DFT results

compound & space group & method & lattice parameter a [Å] & lattice constant c [Å] \\
\hline
Li2CrF6 & P42/mnm & DFT-r2SCAN & 4.560 & 8.817 \\